DFT results

rhodium(III) bromide [No. 12], 2D slab, number of layers: 3 / LDA / ionization energy: 6.03 eV
Ga₃In₃SSe₅, 2D slab / BEEF-vdW / ionization energy: 6.09 eV
GaAlBi2 [R3m], (11-20) surface, 11.2 Å film / GGA-PBEsol / ionization energy: 4.20 eV
BaMgY2O5 [Immm], (100) surface, 3.8 Å film / mBEEF / ionization energy: 4.59 eV
yttrium fluoride(0001) surface [No. 165], d_slab = 10.4 Å / r²SCAN+SOC / ionization energy: 9.23 eV
CuSTl [No. 129], 2D slab, 1-layer / r²SCAN+SOC / ionization energy: 3.45 eV
calcium hexafluorotitanate, thin film exposing the (001) face, about 8 Å thick, with bromine in place of the outermost fluorine / r²SCAN / ionization energy: 7.89 eV
AsClSe [No. 156], 2D slab, 1-layer / rev-vdW-DF2 (remark: doubtful) / ionization energy: 5.88 eV
ordered Mg₀.₅Hg₀.₅S, thin film exposing the (010) face, film thickness ~9 Å, plane indexed on the ordered lattice / GGA-PBEsol / ionization energy: 5.77 eV
HfS2 [R-3m], sheet, 3 layers / rVV10 / ionization energy: 6.51 eV
AsB₄P₂Sb(010) surface [No. 8], d_slab = 5.0 Å / HSE03 / ionization energy: 5.63 eV
Ti2VSn2S10 [C2/m], sheet, 1 layer / HSEsol (remark: doubtful: this k-mesh is coarse for a metal) / ionization energy: 6.75 eV